DFT results

Si-site Sb near the boundary between SiO2 and polar-face 4H-SiC, 4H-SiC(000-1)/SiO2, C face, interface 2, 1.3 Å inside the SiC, site coordination 4 C
functional: DFT-HSE06
remark: one site in one model; one charge is only metastable; this method missed its lab check; includes rebonding
fixed-geometry 0 → +1 level above the valence-band edge of 4H-SiC: 0.78 eV
lattice relaxation energy following the vertical 0 → +1 transition: 2.94 eV
configuration-coordinate difference ΔQ between the +1 and 0 charge states: 4.7 amu^½ Å

alpha-quartz germanium(IV) oxide (P3121), B replacing Ge (B_Ge), spin magnetic moments of 2 and 1 μB in charge states +1 and 0, respectively, metastable in charge state +1
functional: HISS
remark: the same atoms are lower as another defect; from an extrapolated curve; such values missed their lab check
E_rel (q = +1, from the q = 0 geometry): 1.38 eV
Huang–Rhys S of the final charge state +1 after a vertical transition at the geometry of charge state 0: 39

wurtzite AlN (P63mc), Pd on Al's site, charge 0, spin 3/2, about C3v symmetry
functional: PBEsol on HSE06 geometries
integrated spin density summed over all Al sites: 0.17 electrons
integrated spin density summed over all N sites: 1.54 electrons
integrated spin density summed over all Pd sites: 1.29 electrons

ZrN (Fm-3m), Be migration by the vacancy mechanism, on N's site, paired with a vacancy of N
functional: optB86b-vdW on r²SCAN geometries
remark: the same calculation in r2SCAN missed its lab check
Q at fixed vacancy concentration: 3.05 eV

triclinic ordered GeSe0.75S0.25 (P-1), Rh replacing Ge (Rh_Ge), ordered alloy, Wyckoff position 2i with 1 S and 2 Se neighbors at an average distance of 2.53 Å
functional: DD-RSH-CAM
remark: a lower state may be missing
luminescence band width at 300 K for capture of a hole by the defect with charge -1: 0.29 eV

B1 lead monosulfide, Hf replacing Pb (Hf_Pb)
functional: DFT-HSE06
d_min(Hf–S), q = +2: 2.57 Å
Hf off-site displacement, q = +2: 0.00 Å

gas-phase dissociative electron attachment e⁻ + NbF5(OMe2) → NbF4(OMe2) + F⁻
functional: ωB97M-V//ωB97X-D3(BJ)
remark: not checked against measurements
minimum energy thermochemically required for the reaction at 0 K: 2.00 eV

GeH4 adsorbed on bare InP(110), coverage 0.68 per nm², intact
functional: ωB97M-V//r²SCAN+rVV10
remark: the same calculation in r2SCAN+rVV10 missed its lab check
adsorption energy E_ads (negative = exothermic): -0.40 eV

amorphous oxide with a metal composition of In:Ga:Zn = 1:3:2, Ga atom (bonded to 4 O; 3.98 Å from the defect) at an O vacancy (charge 0; the missing O was bonded to 3 Ga; nearest metals Ga at 1.6 Å, Ga at 2.5 Å, Zn at 2.6 Å, Ga at 2.6 Å and Ga at 3.3 Å)
functional: LAK on r²SCAN geometries
remark: such values missed their lab check; a learned potential made the glass
⁷¹Ga QCC (C_Q): 19.4 MHz

reaction Ru(CH2CHCH2)2(cod)* → Ru(CH2CHCH2)(CH2CCH2)(cod)* + H* on Ru(0001) precovered with 1.9 CH2CHCH2 per nm², 1.59 nm² cell, cod: 1,5-cyclooctadiene
functional: rev-vdW-DF2
transition-state C–H bond length for the bond being broken: 1.65 Å
magnitude of the TS imaginary frequency with the slab atoms held fixed: 907 cm-1
total net Bader charge of the adsorbed species in the TS geometry: -0.51 e
change in forward activation energy on including zero-point energy: -0.19 eV

SrO-terminated tetragonal SrTiO3(001), initially bare, with 2.5 O per nm² each replaced by 2 F, removal of one surface atom as SrF2(g), in-plane supercell area: 1.21 nm2
functional: HSE06//r²SCAN+rVV10
remark: not checked against measurements; an upper bound
removal energy at the easiest site found, with any ligands taken from the surface: 3.39 eV

the reaction Mo(N(CH3)2)4* + H* → Mo(N(CH3)2)3* + HN(CH3)2* on Si-terminated hexagonal MoSi2(10-11)
functional: optB88-vdW//rev-vdW-DF2
remark: the same calculation in rev-vdW-DF2 missed its lab check; only an estimate, as no saddle converged; further bonds break past the saddle
activation energy relative to the separately adsorbed reactants: 1.02 eV

α-cristobalite SiO2(101) with 4.9 single silanols per nm², band of the bend of OH bonded to Hf and Si (the higher in wavenumber of 2 such; one mode per cell) at the reacting site after the step Hf-O-H* + InMe3 → Hf-O-InMe2* + CH4 (earlier: HfCl4 binds at O-H and loses Cl as HCl, then H2O replaces the grafted group's Cl with OH, releasing HCl (three times)), 1.6 nm² cell
functional: r²SCAN+rVV10
remark: such values missed their lab check in r2SCAN+rVV10; the product may have lower forms
harmonic frequency ω: 983 cm-1

calcium-doped ZrO2 in the polar Pca2_1 phase, Ca on 6.25% of cation sites with compensating V_O on 3.12% of O sites, biaxially strained (+2%) (001) film, one Zr30Ca2O62 special quasi-random supercell, monodomain state, direction 1 the long axis and direction 3 the polar axis, with P measured from fluorite
functional: r²SCAN+rVV10
remark: the polar phase is strongly distorted
unrelaxed-ion elastic constant C33: 411 GPa

amorphous Ga-Zn oxide (Ga:Zn = 1:1), O atom (bonded to 1 Ga and 3 Zn; 3.87 Å from the defect) at an O vacancy holding one H (charge +1; as H on metal; the missing O was bonded to 2 Ga and 1 Zn; nearest metals Ga at 1.5 Å, Ga at 2.1 Å, Zn at 2.3 Å, Ga at 3.3 Å and Ga at 3.4 Å)
functional: DFT-r2SCAN
remark: not checked against measurements; a learned potential made the glass; without the cell's charged background, about 0.2 eV higher per unit of positive charge; with the core hole its sign may differ
initial-state contribution to the O 1s binding energy shift from the average over O atoms in the defect-free film: 0.58 eV
initial-state ΔBE(O 1s) vs. the same atom without the defect: -0.03 eV

supported Ti_4 cluster on bare GaN(10-10), lowest-lying isomer found, unreacted with the support
functional: HSE06+D3(BJ)//r²SCAN+rVV10
remark: the same calculation in r2SCAN+rVV10 missed its lab check; rests on an intact structure that is metastable against reacting with the surface; the flat form isn't level
per-atom atomization energy of the supported cluster, to free atoms and the bare surface: 4.21 eV
binding energy relative to separate adsorbed clusters of 2 and 2 atoms (positive if bound): -0.86 eV